Q: What does DFT (PBE) give for HfZrSi2O8 (space group I-4m2) (+1.6% biaxial strain in the (001) plane)?
A: The lattice parameter a is 6.768 Å, the c is 5.962 Å, the ρ_calc is 5.520 g/cc, the average nearest-neighbour interatomic distance is 1.734 Å, the shortest bond length from Zr to its first coordination sphere is 2.190 Å and the distance from zirconium to the furthest atom in its first coordination sphere is 2.267 Å.

Q: What does DFT (r2SCAN) give for SnGeSi2O8 (space group P1, triclinic) (-0.75% uniaxial strain along [001])?
A: The lattice parameter a is 5.088 Å, the b-axis length is 6.949 Å, the c is 6.929 Å, the ρ_calc is 2.939 g/cc, the average nearest-neighbour interatomic distance is 1.673 Å and the shortest bond length from O to its first coordination sphere is 1.610 Å.

Task: estimate the DFT (PBEsol) result for Cu5Ca (space group P6/mmm, hexagonal) (-0.5% biaxial strain in the (11-20) plane).
Answer: lattice parameter a 4.999 Å, c 3.960 Å, ρ_calc 6.895 g/cc, average nearest-neighbour interatomic distance 2.522 Å, shortest bond length from Cu to its first coordination sphere 2.446 Å and distance from copper to the furthest atom in its first coordination sphere 2.520 Å
As measured, unstrained Cu5Ca (Cu5Ca type, P6/mmm) has a = 5.09, c = 4.09 Å.

Q: What does DFT (PBE) give for Ru2Ba2N3F3 (space group Fmm2, orthorhombic) (+0.8% uniaxial strain along [100])?
A: The lattice parameter a is 7.818 Å, the b-axis length is 13.80 Å, the c is 7.257 Å, the ρ_calc is 4.883 g/cc, the average nearest-neighbour interatomic distance is 2.229 Å and the shortest bond length from Ru to its first coordination sphere is 1.742 Å.

Q: What does DFT (PBE) give for TiZrSrBaO6 (space group Pmm2, orthorhombic) (-1.5% uniaxial strain along [001])?
A: The lattice parameter a is 5.773 Å, the b-axis length is 5.780 Å, the c is 4.146 Å, the ρ_calc is 5.521 g/cc, the average nearest-neighbour interatomic distance is 2.130 Å and the shortest bond length from Ba to its first coordination sphere is 2.862 Å.

Q: What does DFT (r2SCAN) give for NbTaCN (space group Pm, monoclinic) (+3% uniaxial strain along [100])?
A: The lattice parameter a is 5.877 Å, the b-axis length is 3.238 Å, the c is 5.768 Å, the ρ_calc is 9.072 g/cc, the average nearest-neighbour interatomic distance is 2.032 Å and the shortest bond length from N to its first coordination sphere is 2.017 Å.

Q: What does DFT (PBE) give for GeSi4C4Sn (space group R3m, rhombohedral) (+1.6% biaxial strain in the (0001) plane)?
A: The lattice parameter a is 3.349 Å, the c is 42.21 Å, the ρ_calc is 4.274 g/cc, the average nearest-neighbour interatomic distance is 1.975 Å, the shortest bond length from Si to its first coordination sphere is 1.851 Å and the distance from silicon to the furthest atom in its first coordination sphere is 2.021 Å.

Q: What does rev-vdW-DF2 give for MoWSTe3 (space group Imm2, orthorhombic) (-2% biaxial strain in the (010) plane)?
A: The lattice parameter a is 3.383 Å, the b-axis length is 28.02 Å, the c is 5.856 Å, the ρ_calc is 8.312 g/cc, the average nearest-neighbour interatomic distance is 2.620 Å and the shortest bond length from W to its first coordination sphere is 2.718 Å.